Compound & Symmetry & Theory & Mean distance from Ba to its 2 nearest neighbours [Å] \\
\hline
Cd$_{2}$CaBa$_{7}$ & P1 & DFT-r2SCAN & 3.620 \\